First-principles data

According to transition-state theory on rev-vdW-DF2//r²SCAN+rVV10, the reaction O-H* + HfCp(NMe2)3 → O-Hf(C5H5)(NMe2)2* + HNMe2 (HfCp(NMe2)3 = (cyclopentadienyl)tris(dimethylamido)hafnium) on wz-CoO(0001) with 5.7 bridging OH nm⁻², as a model of the native oxide on cobalt (supercell area 1.40 nm², p_gas = 10 Pa) (remark: this method missed its lab check on sticking probabilities; an upper limit; includes a rearrangement of the surface; no saddle was found; this method nearly closes the oxide's gap) has a log10 of the net turnover frequency in s⁻¹ at 150 °C, neglecting competing reactions of 4.1, a log10 of the net turnover frequency in s⁻¹ at 250 °C, neglecting competing reactions of 4.1, a log10 of the net turnover frequency in s⁻¹ at 350 °C, neglecting competing reactions of 4.0 and a log10 of the net turnover frequency in s⁻¹ at 450 °C, neglecting competing reactions of 4.0.

According to transition-state theory on HSE06-D3(BJ)//r²SCAN+rVV10, the reaction O-H* + SiHCl3 → O-SiCl3* + H2 on a-Al₂O₃ with an OH site density of 7.2 sites/nm² (supercell area 1.11 nm², p_gas = 10 Pa) (remark: r2SCAN+rVV10 missed its lab check on sticking probabilities; a higher saddle may lie on the way; includes a surface proton's move; one patch of a glass that a learned potential made; other bonds change too; the slab has a lower form) has a log10 of the net turnover frequency in s⁻¹ at 150 °C, neglecting competing reactions of 3.4, a log10 of the net turnover frequency in s⁻¹ at 250 °C, neglecting competing reactions of 2.6, a log10 of the net turnover frequency in s⁻¹ at 350 °C, neglecting competing reactions of 2.0 and a log10 of the net turnover frequency in s⁻¹ at 450 °C, neglecting competing reactions of 1.5.

At the HSE06-D3(BJ)//r²SCAN+rVV10 level, the reaction [C5H13O2Si]* + MoCl5 → Cl* + [C5H13O2Si]MoCl4* at a full inhibitor layer of trimethoxy(propyl)silane (bound by Si(nPr)(OMe)3 + H* → SiC5H13O2* + CH4O; 2.5 per nm²) on a-HfO₂ with an OH site density of 6.7 sites/nm² (A = 1.19 nm² per cell) (remark: not checked against measurements; an unconfirmed saddle; its electronic state is in doubt; one patch of a glass that a learned potential made) shows a saddle-point energy relative to the isolated reactants of 0.52 eV and an activation barrier from the adsorbed state of 1.10 eV.

According to transition-state theory on rev-vdW-DF2//r²SCAN+rVV10, MoCl5 adsorbed on a full inhibitor layer of diethyl sulfide (bound by Et2S → C2H5S* + C2H5*; 2.2 per nm²) on bare TiN(100) (1.78 nm² cell) (remark: not checked against measurements; with estimated vibrations) has a kB T² d ln k_des/dT for molecular desorption at 400 °C of 2.85 eV, a log10 of the first-order rate constant for molecular desorption in s⁻¹ at 250 °C of -8.3, a log10 of the first-order rate constant for molecular desorption in s⁻¹ at 400 °C of -2.1 and a log10 of the first-order rate constant for molecular desorption in s⁻¹ at 550 °C of 1.8.

According to transition-state theory on r²SCAN+rVV10, the reaction Mo(CO)6 → MoC6O6(NH2)* (in which the surface's Si-N bond parts, with what it took from the surface in brackets) at a full inhibitor layer of octylphosphonic acid (bound by OctPO3H2 + NH2* → PC8H18O3* + NH3; 4.3 per nm²), less one molecule per cell, on amorphous Si3N4 with 4.3 NH2 and 4.3 NH per nm² (1.16 nm² cell, gas at 10 Pa) (remark: not checked against measurements; from a constrained structure, not a true saddle; its edge-sharing tetrahedra may be unusually reactive; one patch of a glass that a learned potential made; the final products' energy is unknown; the reference layer relaxed to a lower form; the slab has a lower form; with estimated vibrations) has a log10 of the net turnover frequency in s⁻¹ at 150 °C, neglecting competing reactions of -47.2, a log10 of the net turnover frequency in s⁻¹ at 250 °C, neglecting competing reactions of -38.2 and a log10 of the net turnover frequency in s⁻¹ at 350 °C, neglecting competing reactions of -32.1.

At the transition-state theory on HSE06-D3(BJ)//r²SCAN+rVV10 level, the reaction O-H* + RuCpEt(CO)2 → O-RuEt(CO)2* + CpH (RuCpEt(CO)2 = dicarbonyl(cyclopentadienyl)(ethyl)ruthenium) at a full inhibitor layer of acetic acid (bound by AcOH + OH* → C2H3O2* + H2O; 3.4 per nm²), less one molecule per cell, on a-SiO₂ with an OH site density of 4.1 sites/nm² (supercell area 1.45 nm², p_gas = 10 Pa) (remark: not checked against measurements; one patch of a glass that a learned potential made; the slab has a lower form; with estimated vibrations) shows an Arrhenius activation energy referenced to the adsorbed state at 250 °C of 1.45 eV, a log10 of the forward rate constant from the adsorbed state (s⁻¹) at 250 °C of -1.7, a decadic logarithm of the reverse reaction rate constant, k in s⁻¹, at 250 °C of 7.1, a −kB d ln k_des/d(1/T) of the gaseous product at 250 °C of 0.85 eV, a log10(k_des/s⁻¹) of the gaseous product at 250 °C of 8.4 and a decadic logarithm of the reaction probability per incident molecule at 250 °C of -13.7.

According to optB88-vdW//r²SCAN+rVV10, the reaction C6H5* + H2O → C6H6 + OH* at a full inhibitor layer of C6H6 (bound by C6H6 → C6H5* + ½ H2; 2.7 per nm²) on pristine W(110) (A = 1.48 nm² per cell) (remark: r2SCAN+rVV10 missed its lab check on layers' densities and losses) has a saddle-point energy relative to the isolated reactants of -0.15 eV, a reaction energy from the separated reactants to the adsorbed products of -0.78 eV, a reaction energy from the separated reactants to the separated products of 0.05 eV and a gaseous product desorption energy of 0.83 eV.

At the transition-state theory on rev-vdW-DF2//r²SCAN+rVV10 level, the reaction Mo(CO)6 → Mo(CO)5* + CO* at a full inhibitor layer of 2,2,6,6-tetramethyl-3,5-heptanedione (enol) (bound by Hthd → C11H19O2* + ½ H2; 1.3 per nm²) on pristine Mo(110) (supercell area 1.54 nm², p_gas = 10 Pa) (remark: not checked against measurements; from a constrained structure, not a true saddle; the rate leaves out the wait in a deeper state, so may be far too fast; the top may be a constrained point on the way into the layer; with estimated vibrations) shows a log10 of the net turnover frequency in s⁻¹ at 150 °C, neglecting competing reactions of -0.2, a log10 of the net turnover frequency in s⁻¹ at 250 °C, neglecting competing reactions of -0.7 and a log10 of the net turnover frequency in s⁻¹ at 350 °C, neglecting competing reactions of -1.1.

At the transition-state theory on ωB97M-V//r²SCAN+rVV10 level, the reaction MoO2Cl2 → MoO2Cl* + Cl* on hydroxylated hexagonal La₂O₃(0001) (10.0 OH/nm²) (supercell area 1.20 nm², p_gas = 10 Pa) (remark: r2SCAN+rVV10 missed its lab check on sticking probabilities; a higher saddle may lie on the way; an unconfirmed saddle; includes a surface proton's move; other bonds change too; the slab has a lower form; the surface has many forms, and lower ones may exist; with estimated vibrations) shows an Arrhenius activation energy referenced to the adsorbed state at 250 °C of 0.16 eV, a log10 of the forward rate constant from the adsorbed state (s⁻¹) at 250 °C of 12.0 and a log10 of the forward turnover frequency in s⁻¹ at 250 °C, neglecting the reverse reaction of 4.2.

At the transition-state theory on r²SCAN+rVV10 level, the reaction Ru(dmpd)* + H2 → RuH* + Hdmpd on Cu2O(100) with 5.6 bridging OH per nm² (a model of copper's native oxide), carrying the product of O-H* + Ru(dmpd)2 → O-Ru(dmpd)* + Hdmpd (supercell area 1.43 nm², p_gas = 10 Pa) (remark: not checked against measurements; a spin crossing wasn't calculated; the precursor's own reaction is doubtful; the reference surface relaxed to a lower form) shows a decadic logarithm of the reverse reaction rate constant, k in s⁻¹, at 250 °C of 11.3.

According to rev-vdW-DF2//r²SCAN+rVV10, the reaction Ge-H* + MoCl5 → Ge-MoCl4* + HCl on Ge(100)-(2×1) with H-Ge-Ge-H surface dimers (one H per dimer atom) (A = 1.28 nm² per cell) (remark: r2SCAN+rVV10 missed its lab check on barriers) has a saddle-point energy relative to the isolated reactants of -0.33 eV.

According to optB88-vdW//r²SCAN+rVV10, the reaction Ru(tmm)(CO)3 → Ru(CO)3* + tmm* (Ru(tmm)(CO)3 = tricarbonyl(trimethylenemethane)ruthenium) at a full inhibitor layer of isopropanol (bound by iPrOH → C3H7O* + ½ H2; 3.4 per nm²), less one molecule per cell, on pristine Cu(111) (A = 1.48 nm² per cell) (remark: not checked against measurements; from a constrained structure, not a true saddle; the inhibitors move aside, over an unknown barrier; the top may be a constrained point on the way into the layer) has a saddle-point energy relative to the isolated reactants of -0.19 eV and a transition-state destabilization by the inhibitor (positive if raised), inhibited minus uninhibited surface at their respective best sites of -0.08 eV.

At the transition-state theory on optB88-vdW//r²SCAN+rVV10 level, the reaction Ru(acac)3 → Ru(acac)2* + acac* (Ru(acac)3 = tris(acetylacetonato)ruthenium) at a full inhibitor layer of aniline (bound by aniline → C6H6N* + ½ H2; 1.9 per nm²), less one molecule per cell, on pristine Ru(0001) (supercell area 1.57 nm², p_gas = 10 Pa) (remark: not checked against measurements; its electronic state is in doubt; with estimated vibrations) shows a decadic logarithm of the reverse reaction rate constant, k in s⁻¹, at 250 °C of 9.2.

At the transition-state theory on rev-vdW-DF2//r²SCAN+rVV10 level, the reaction Ru(cymene)(chd·H)* + H2 → RuH(cymene)* + chd·H2 on hydroxylated monoclinic ZrO2(-111), with 4.5 bridging OH per nm², carrying the product of O-H* + Ru(cymene)(chd) → O-Ru(cymene)(chd·H)* (supercell area 1.33 nm², p_gas = 10 Pa) (remark: not checked against measurements; a lower path may exist) shows a log10 of the net turnover frequency in s⁻¹ at 150 °C, neglecting competing reactions of -10.4, a log10 of the net turnover frequency in s⁻¹ at 250 °C, neglecting competing reactions of -6.9, a log10 of the net turnover frequency in s⁻¹ at 350 °C, neglecting competing reactions of -4.6 and a log10 of the net turnover frequency in s⁻¹ at 450 °C, neglecting competing reactions of -2.9.

According to rev-vdW-DF2//r²SCAN+rVV10, the reaction Ru(EtCp)(dmpd) → RuC14H20* (in which its Ru-C bond parts; Ru(EtCp)(dmpd) = (2,4-dimethylpentadienyl)(ethylcyclopentadienyl)ruthenium) on amorphous MoO₃ surface bearing 4.1 OH groups per square nanometer, a model of the native oxide on Mo metal (A = 1.46 nm² per cell) (remark: r2SCAN+rVV10 missed its lab check on barriers; a spin crossing wasn't calculated; an approximate top, which may be no true saddle; an electron probably moves on adsorption; its electronic state is in doubt; one patch of a glass that a learned potential made; the adsorbed molecule is an ion; the path was followed in a higher electronic state) has an activation barrier from the adsorbed state of 0.74 eV.

According to r²SCAN+rVV10, the reaction Ru(acac)2(CO)2 → Ru(acac)(CO)2* + acac* (opening one of the surface's Si-Si bonds; Ru(acac)2(CO)2 = bis(acetylacetonato)dicarbonylruthenium) on Si(100)-(2×1) with H-Si-Si-H surface dimers (one H per dimer atom) (A = 2.36 nm² per cell) (remark: not checked against measurements; other bonds change too) has a reaction energy from the separated reactants to the adsorbed products of 0.51 eV.

According to optB88-vdW//r²SCAN+rVV10, MoO2Cl2 adsorbed on unpassivated (010)-oriented NiSi (Pnma axes, with b the smallest lattice constant) (A = 1.13 nm² per cell) (remark: not checked against measurements; a structure isn't fully relaxed; includes a rearrangement of the surface; the adsorbed molecule has a nearly broken bond; the slab has a lower form) has a molecular adsorption energy, E(surface + molecule) − E(surface) − E(molecule) of -2.98 eV.

At the optB88-vdW//r²SCAN+rVV10 level, the reaction Ru(EtCp)2 → C14H17Ru* + H* (by C-H scission; Ru(EtCp)2 = bis(ethylcyclopentadienyl)ruthenium) on Co(0001) slab carrying a complete H adlayer in the fcc hollows (A = 0.84 nm² per cell) (remark: r2SCAN+rVV10 missed its lab check on barriers; crowded by its periodic images) shows an activation barrier from the adsorbed state of 2.15 eV and a saddle-point energy relative to the isolated reactants of 0.96 eV.

According to transition-state theory on r²SCAN+rVV10, the reaction C4H9S* → C4H9* + S* at a full inhibitor layer of butanethiol (bound by BuSH → C4H9S* + ½ H2; 5.4 per nm²) on pristine Pt(111) (A = 1.67 nm² per cell) (remark: this method missed its lab check on layers' densities and losses; the loss may only thin the layer; the product can fall back, so it assumes a further step that takes 1 s; the products may lie far above their lowest places; the reference surface relaxed to a lower form; with estimated vibrations) has a log10 of the net turnover frequency in s⁻¹ at 150 °C, neglecting competing reactions of -0.2, a log10 of the net turnover frequency in s⁻¹ at 250 °C, neglecting competing reactions of -0.2, a log10 of the net turnover frequency in s⁻¹ at 350 °C, neglecting competing reactions of -0.3 and a log10 of the net turnover frequency in s⁻¹ at 450 °C, neglecting competing reactions of -0.3.

At the transition-state theory on optB88-vdW//r²SCAN+rVV10 level, the reaction C4H12NSi* → CH3* + C3H9NSi* at a full inhibitor layer of bis(dimethylamino)dimethylsilane (bound by SiMe2(NMe2)2 → SiC4H12N* + C2H6N*; 1.3 per nm²) on distorted bare cubic TaN(100) surface (A = 1.54 nm² per cell) (remark: r2SCAN+rVV10 missed its lab check on layers' densities and losses; a structure isn't fully relaxed; its electronic state is in doubt; the ideal slab's distortion is peculiar to this cell; the products may lie far above their lowest places; with estimated vibrations) shows a decadic logarithm of the reverse reaction rate constant, k in s⁻¹, at 250 °C of 2.8.

According to transition-state theory on rev-vdW-DF2//r²SCAN+rVV10, tetrakis(ethylmethylamido)hafnium adsorbed on pristine TiC(100) (A = 1.21 nm² per cell) (remark: not checked against measurements; crowded by its periodic images) has a kB T² d ln k_des/dT for molecular desorption at 250 °C of 1.99 eV, a log10 of the first-order rate constant for molecular desorption in s⁻¹ at 150 °C of 0.8, a log10 of the first-order rate constant for molecular desorption in s⁻¹ at 250 °C of 5.4, a log10 of the first-order rate constant for molecular desorption in s⁻¹ at 350 °C of 8.4 and a log10 of the first-order rate constant for molecular desorption in s⁻¹ at 450 °C of 10.6.

At the transition-state theory on rev-vdW-DF2//r²SCAN+rVV10 (no better than guessing on published processes) level, the initial uptake of bis(tert-butylimido)bis(dimethylamido)molybdenum with no inhibitor on ruthenium native-oxide model, a disordered RuO₂ layer on Ru(0001) with an OH density of 3.8 per nm², against amorphous SiO₂ with an OH density of 4.1 per nm² (precursor pressure of 10 Pa) (remark: this method missed its lab check on sticking probabilities; first steps on ideal surfaces, not a film's selectivity; one patch of a glass that a learned potential made; the slab has a lower form; this approach missed its lab check on selectivity; uptake on SiO2 may be too high; uptake on oxidised Ru may be too high) shows a log10 of the uptake rate on oxidised Ru over that on SiO₂ at 150 °C of 0.0, a log10 of the uptake rate on oxidised Ru over that on SiO₂ at 250 °C of 0.0 and a log10 of the uptake rate on oxidised Ru over that on SiO₂ at 350 °C of 0.0.

At the rev-vdW-DF2//r²SCAN+rVV10 level, the reaction C5H13O3Si* + H2O → C5H14O3Si + OH* at a full inhibitor layer of trimethoxy(propyl)silane (bound by Si(nPr)(OMe)3 + H* → SiC5H13O2* + CH4O; 2.0 per nm²) on a-WO₃ with 4.1 OH/nm² (W native oxide model) (A = 1.46 nm² per cell) (remark: r2SCAN+rVV10 missed its lab check on layers' densities and losses; one patch of a glass that a learned potential made) shows a reaction energy from the separated reactants to the adsorbed products of -0.11 eV, a reaction energy from the separated reactants to the separated products of 0.87 eV and a gaseous product desorption energy of 0.98 eV.

According to transition-state theory on optB88-vdW//r²SCAN+rVV10, MoCl5 adsorbed on a full inhibitor layer of aniline (bound by aniline → C6H6N* + H*; 3.6 per nm²), less one molecule per cell, on clean CoSi₂(111) whose top three atomic planes are Si, Co and Si, in that order (supercell area 1.10 nm², p_gas = 10 Pa) (remark: not checked against measurements; with estimated vibrations) has a log10 θ_mol,eq (fractional, non-reactive) at 400 °C of -0.4.

At the transition-state theory on optB88-vdW//r²SCAN+rVV10 level, the reaction [C6H6N]* + HfCl4 → Cl* + [C6H6N]HfCl3 at a full inhibitor layer of aniline (bound by aniline + OH* → C6H6N* + H2O; 4.9 per nm²), less one molecule per cell, on hydroxylated w-ZnO(0001) with 5.6 bridging OH nm⁻² (supercell area 1.44 nm², p_gas = 10 Pa) (remark: not checked against measurements; from a constrained structure, not a true saddle; the constraint may raise the top; the polar slab has an unscreened field; with estimated vibrations) shows a log10 of the forward rate constant from the adsorbed state (s⁻¹) at 250 °C of -0.9.

According to transition-state theory on r²SCAN+rVV10, the reaction MoO2Cl2 → MoOCl2(H)* + O* (in which the surface's Si-Ge bond parts, with what it took from the surface in brackets) at a full inhibitor layer of (dimethylamino)trimethylsilane (bound by SiMe3(NMe2) + H* → SiC3H9* + C2H7N; 3.3 per nm²), less one molecule per cell, on Si-OH/Ge-H-terminated Si₀.₅Ge₀.₅(100), every dimer having OH on its Si and H on its Ge, on alternate sides of the row (supercell area 1.22 nm², p_gas = 10 Pa) (remark: not checked against measurements; a structure isn't fully relaxed; from a constrained structure, not a true saddle; one random arrangement of the alloy; with estimated vibrations) has a log10 of the forward prefactor in s⁻¹ at 400 °C, with the adsorbed state as the initial state of 12.7 and a log10 of the forward rate constant from the adsorbed state (s⁻¹) at 400 °C of 2.6.

At the transition-state theory on r²SCAN+rVV10 level, tetrakis(tert-butoxo)hafnium adsorbed on a-Si₂N₂O (NH₂: 1.7 nm⁻², OH: 3.4 nm⁻², NH: 3.4 nm⁻²) (supercell area 1.18 nm², p_gas = 10 Pa) (remark: not checked against measurements; a lower, reacted state exists; crowded by its periodic images; one patch of a glass that a learned potential made; the slab has a lower form) shows a log10 θ_mol,eq (fractional, non-reactive) at 250 °C of -6.7.

According to transition-state theory on r²SCAN+rVV10, tetrakis(dimethylamido)hafnium adsorbed on a full inhibitor layer of acetic acid (bound by AcOH → C2H3O2* + H*; 3.2 per nm²), less one molecule per cell, on pristine C54-TiSi₂(001) (A = 1.57 nm² per cell) (remark: not checked against measurements; the slab has a lower form; with estimated vibrations) has a kB T² d ln k_des/dT for molecular desorption at 250 °C of 2.27 eV, a log10 of the first-order rate constant for molecular desorption in s⁻¹ at 150 °C of -2.9, a log10 of the first-order rate constant for molecular desorption in s⁻¹ at 250 °C of 2.3 and a log10 of the first-order rate constant for molecular desorption in s⁻¹ at 350 °C of 5.8.